Computed values

Q: What does r2SCAN+rVV10 give for a 5-layer stack of WS2 in AbA CaC BcB CaC AbA stacking (stacking written from the bottom layer up, anion sites capitalized)?
A: The spacing between the facing atomic planes of layers 1 and 2 (from the bottom) is 3.130 Å, the spacing between the facing atomic planes of layers 2 and 3 (from the bottom) is 3.121 Å, the spacing between the facing atomic planes of layers 3 and 4 (from the bottom) is 3.121 Å and the spacing between the facing atomic planes of layers 4 and 5 (from the bottom) is 3.130 Å.

Q: What does rev-vdW-DF2 give for a 4-layer stack of BN in Ab Bc Cb Ac stacking (stacking written from the bottom layer up, anion sites capitalized) (remark: not checked against measurements)?
A: The spacing between the facing atomic planes of layers 1 and 2 (from the bottom) is 3.274 Å, the spacing between the facing atomic planes of layers 2 and 3 (from the bottom) is 3.280 Å and the spacing between the facing atomic planes of layers 3 and 4 (from the bottom) is 3.274 Å.

Task: estimate the LDA result for parallel-stacked 3-layer MoS<sub>2</sub> with an AbA BcB AbA sequence (stacking written from the bottom layer up, anion sites capitalized) (remark: not checked against measurements).
Answer: spacing between the facing atomic planes of layers 1 and 2 (from the bottom) 2.890 Å and spacing between the facing atomic planes of layers 2 and 3 (from the bottom) 2.890 Å

Task: estimate the r2SCAN+rVV10 result for a stack of α-In2Se3 (fourfold side down), α-In2Se3 (fourfold side down) and α-In2Se3 (fourfold side up) (bottom to top) in AbBcA BaAcB AcBbA stacking (sites lettered from the bottom, anions in capitals) (remark: not checked against measurements; rough, as the gap is nearly or fully closed).
Answer: spacing between the facing atomic planes of layers 1 and 2 (from the bottom) 3.107 Å and spacing between the facing atomic planes of layers 2 and 3 (from the bottom) 3.018 Å

Q: What does r2SCAN+rVV10 give for a 3-layer stack of H-MoTe2 in AbA BcB CaC stacking (stacking written from the bottom layer up, anion sites capitalized)?
A: The spacing between the facing atomic planes of layers 1 and 2 (from the bottom) is 3.566 Å and the spacing between the facing atomic planes of layers 2 and 3 (from the bottom) is 3.567 Å.

Task: estimate the rev-vdW-DF2 result for a 4-layer stack of WSi2N4 in AbBcBbA BcCaCcB CaAbAaC AbBcBbA stacking (stacking written from the bottom layer up, anion sites capitalized) (remark: not checked against measurements).
Answer: spacing between the facing atomic planes of layers 1 and 2 (from the bottom) 2.996 Å, spacing between the facing atomic planes of layers 2 and 3 (from the bottom) 2.996 Å and spacing between the facing atomic planes of layers 3 and 4 (from the bottom) 2.996 Å

Task: estimate the optB86b-vdW result for a 5-layer stack of InSe in AbbA BccB CaaC AbbA BccB stacking (sites lettered from the bottom, anions in capitals) (remark: not checked against measurements).
Answer: spacing between the facing atomic planes of layers 1 and 2 (from the bottom) 3.011 Å, spacing between the facing atomic planes of layers 2 and 3 (from the bottom) 3.009 Å, spacing between the facing atomic planes of layers 3 and 4 (from the bottom) 3.009 Å and spacing between the facing atomic planes of layers 4 and 5 (from the bottom) 3.012 Å

Q: What does r2SCAN+rVV10 give for a 3-layer stack of MoSi2N4 in AbBcBbA CaAbAaC AbBcBbA stacking (stacking written from the bottom layer up, anion sites capitalized)?
A: The spacing between the facing atomic planes of layers 1 and 2 (from the bottom) is 2.993 Å and the spacing between the facing atomic planes of layers 2 and 3 (from the bottom) is 2.993 Å.

Q: What does optB86b-vdW give for AbA/BaB/AbA/BaB-stacked 4-layer WSe<sub>2</sub> (stacking written from the bottom layer up, anion sites capitalized) (remark: not checked against measurements)?
A: The spacing between the facing atomic planes of layers 1 and 2 (from the bottom) is 3.189 Å, the spacing between the facing atomic planes of layers 2 and 3 (from the bottom) is 3.190 Å and the spacing between the facing atomic planes of layers 3 and 4 (from the bottom) is 3.189 Å.

Q: What does r2SCAN+rVV10 give for a stack of α-In2Se3-type In2S3 (fourfold side up), α-In2Se3-type In2S3 (fourfold side down) and α-In2Se3-type In2S3 (fourfold side down) (bottom to top) in AcBbA BaAcB AbBcA stacking (stacking written from the bottom layer up, anion sites capitalized) (remark: not checked against measurements; rough, as the gap is nearly or fully closed)?
A: The spacing between the facing atomic planes of layers 1 and 2 (from the bottom) is 3.049 Å and the spacing between the facing atomic planes of layers 2 and 3 (from the bottom) is 3.007 Å.

Q: What does rev-vdW-DF2 give for a 4-layer MoSe<sub>2</sub> nanosheet in an AbA-BcB-CaC-BcB arrangement (stacking written from the bottom layer up, anion sites capitalized) (remark: not checked against measurements)?
A: The spacing between the facing atomic planes of layers 1 and 2 (from the bottom) is 3.153 Å, the spacing between the facing atomic planes of layers 2 and 3 (from the bottom) is 3.154 Å and the spacing between the facing atomic planes of layers 3 and 4 (from the bottom) is 3.153 Å.

Task: estimate the LDA result for a 3-layer stack of GaSe in AbbA BccB AbbA stacking (stacking written from the bottom layer up, anion sites capitalized) (remark: not checked against measurements).
Answer: spacing between the facing atomic planes of layers 1 and 2 (from the bottom) 3.096 Å and spacing between the facing atomic planes of layers 2 and 3 (from the bottom) 3.096 Å

Task: estimate the LDA result for a stack of MoSe2, WSe2 and MoSe2 (bottom to top) in AbA BcB CaC stacking (sites lettered from the bottom, anions in capitals, strained to a common lattice) (remark: not checked against measurements).
Answer: spacing between the facing atomic planes of layers 1 and 2 (from the bottom) 3.067 Å and spacing between the facing atomic planes of layers 2 and 3 (from the bottom) 3.057 Å

Task: estimate the rev-vdW-DF2 result for a stack of α-In2Se3-type Ga2Se3 (fourfold side up), α-In2Se3-type Ga2Se3 (fourfold side up) and α-In2Se3-type Ga2Se3 (fourfold side down) (bottom to top) in AcBbA BaCcB CaAbC stacking (stacking written from the bottom layer up, anion sites capitalized) (remark: not checked against measurements; rough, as the gap is nearly or fully closed).
Answer: spacing between the facing atomic planes of layers 1 and 2 (from the bottom) 3.212 Å and spacing between the facing atomic planes of layers 2 and 3 (from the bottom) 3.211 Å

Q: What does optB86b-vdW give for a stack of MoS2, WS2 and WS2 (bottom to top) in AbA BcB CaC stacking (stacking written from the bottom layer up, anion sites capitalized, lattice mismatch fully accommodated by strain) (remark: not checked against measurements)?
A: The spacing between the facing atomic planes of layers 1 and 2 (from the bottom) is 3.056 Å and the spacing between the facing atomic planes of layers 2 and 3 (from the bottom) is 3.070 Å.